With rev-vdW-DF2, we obtain for the band of the O-H stretch of OH bonded to Si and Zr (one mode per cell) at the reacting site after the step Zr-O-H* + Hf(NMe2)4 → Zr-O-Hf(NMe2)3* + HNMe2 (earlier: ZrCl4 binds at O-H and loses Cl as HCl, then H2O replaces the grafted group's Cl with OH, releasing HCl (three times)) on α-cristobalite SiO2(101) with 4.9 single silanols per nm² (1.6 nm² cell) (remark: the product may have lower forms) an avg. bond length (stretching bonds) of 0.984 Å.

Calculations on the band of the C-C stretch of CH3 bonded to C (mixed with the N-C stretch of CH3 bonded to N; the higher in wavenumber of 2 such; 2 modes per cell) at the reacting site before the step N-Hf(NH2)(NEtMe)2* + NH3 → N-Hf(NH2)2(NEtMe)* + HNEtMe (earlier: Hf(NEtMe)4 binds at N-H and loses NEtMe as HNEtMe, then NH3 replaces the grafted group's NEtMe with NH2, releasing HNEtMe) on β-Si₃N₄(0001) with surface densities of 6.0 nm⁻² for NH₂ and 6.0 nm⁻² for NH (1.5 nm² cell) with PBEsol yield an avg. bond length (stretching bonds) of 1.520 Å.

Calculations on the band of the Si-O stretch of OH bonded to Si (4 modes per cell) at the reacting site after the step O-H* + MoO2Cl2 → O-MoO2Cl* + HCl on OH/Si(111) at 1 ML coverage (one OH atop each surface Si) (1.2 nm² cell) with r²SCAN+rVV10 (remark: an idealized termination; the product may have lower forms) yield an avg. bond length (stretching bonds) of 1.661 Å and a longitudinal Cartesian force constant between the bonded atoms of 23.7 eV/Å².

Calculations on the band of the symmetric Ru-C stretch of CH bonded to two C and Ru (one mode per cell) at the reacting site after the step O-H* + RuCp2 → O-Ru(C5H5)* + CpH on hydroxyl-terminated monoclinic HfO₂(1̄11) with 2.3 terminal and 2.3 bridged OH per nm² (1.3 nm² cell) with PBEsol (remark: the product may have lower forms) yield an avg. bond length (stretching bonds) of 2.127 Å.

Calculations on the band of the Mo-O stretch of O bonded to Mo (one mode per cell) at the reacting site after the step MoO2Cl2 → MoO2Cl* + Cl* on clean (001) surface of WO₃ in the monoclinic phase (1.1 nm² cell) with PBEsol (remark: the product may have lower forms) yield an avg. bond length (stretching bonds) of 1.677 Å.

With r²SCAN+rVV10, we obtain for the band of the O-H stretch of weakly hydrogen-bonded OH bonded to two Zn (one mode per cell) at the reacting site before the step O-HfCl3* + H2O → O-HfCl2(OH)* + HCl (earlier: HfCl4 binds at O-H and loses Cl as HCl) on amorphous InGaZnO₄ with 6.9 OH/nm² (1.2 nm² cell) (remark: one small patch, and a learned potential made the glass; other bonds also changed, which the equation doesn't show) an avg. bond length (stretching bonds) of 0.967 Å, a longitudinal Cartesian force constant between the bonded atoms of 47.7 eV/Å² and a d(H···Cl) of 2.58 Å.

With r²SCAN+rVV10, we obtain for the band of the symmetric Ir-O stretch of O bonded to three Ir (one mode per cell) at the reacting site after the step OH* → O* + H* (earlier: OH is adsorbed alone) on Ir(111) (clean) (1.0 nm² cell) (remark: the product may have lower forms) an avg. bond length (stretching bonds) of 2.042 Å and a longitudinal Cartesian force constant between the bonded atoms of 8.2 eV/Å².

Calculations on the band of the antisymmetric C-H stretch of CH3 bonded to Si (6 modes per cell) at the reacting site before the step O-SiMe3* + Al2Me6 → O-Al2Me5* + SiMe4 (earlier: SiMe3(NMe2) binds at O-H and loses NMe2 as HNMe2) on hydroxylated α-Al2O3(0001), with 15.3 bridging OH per nm² (1.4 nm² cell) with r²SCAN+rVV10 yield an avg. bond length (stretching bonds) of 1.095 Å and a longitudinal Cartesian force constant between the bonded atoms of 29.8 eV/Å².

With r²SCAN+rVV10, we obtain for the band of the symmetric Si-H stretch of SiH3 bonded to Si (2 modes per cell) at the reacting site after the step Si2H6(g) → SiH3* + SiH3* (at the two atoms of one dimer (bare Si and bare Si)) on Si₀.₇₅Ge₀.₂₅(001)-2×1:H (termination intact outside the reaction site) (2.4 nm² cell) (remark: the product may have lower forms) an avg. bond length (stretching bonds) of 1.486 Å and a longitudinal Cartesian force constant between the bonded atoms of 16.5 eV/Å².